crystal; case; method; remark; result
an N dangling bond (backed by two Si) with added H near the interface of Si3N4 on the polar faces of GaN; 3.4 Å into the amorphous Si3N4 from interface 2, the N face, (000-1), of GaN against Si3N4; r²SCAN; "one site in one model; a lower structure may be missing; a form with H as a separate proton is probably lower; not checked against measurements"; "H binding energy at fixed charge state q = 0 (free-atom reference, positive = bound) 4.26 eV; binding energy relative to an isolated H atom (positive if bound) with the Fermi level at the valence band maximum of GaN 4.26 eV"
H-decorated V_O near the interface of SiO2 on the polar faces of 4H-polytype SiC; 0.7 Å inside the amorphous SiO2 layer from interface 2, which it forms with the C face ((000-1)) of 4H-SiC; HSE06; "one site in one model; not checked against measurements"; "H binding energy at fixed charge state q = +1 (free-atom reference, positive = bound) 4.37 eV; H binding energy at fixed charge state q = 0 (free-atom reference, positive = bound) 2.27 eV; H binding energy at fixed charge state q = -1 (free-atom reference, positive = bound) 3.53 eV; energy gained on binding a free H atom with the Fermi level at the top of the 4H-SiC valence band 3.71 eV; binding energy with respect to free atomic hydrogen for a mid-gap Fermi level in 4H-SiC (positive means favourable) 2.27 eV; energy released on binding a free H atom with the Fermi level at the bottom of the 4H-SiC conduction band 2.69 eV"
N on O's site with added H near the interface of amorphous Al2O3 on amorphous InGaZnO4; 6.5 Å into the amorphous InGaZnO4 from interface 1; HISS; "one site in one model; includes a wider rearrangement of the stack; the passivant doesn't stay bonded at the defect; not checked against measurements"; "H binding energy at fixed charge state q = +3 (free-atom reference, positive = bound) 3.00 eV; H binding energy at fixed charge state q = +2 (free-atom reference, positive = bound) 2.46 eV"